First-principles data

With BLYP, we obtain for elpasolite Cs₂NaYBr₆ (space group Fm3̄m, no. 225) ((001)-plane biaxial strain: +0.8%) a calculated lowest direct bandgap of 4.051 eV.
With HSE, we obtain for PbCdSTe (space group R3m, no. 160) (at a pressure of 1.5 GPa) a calculated lowest direct bandgap of 1.156 eV.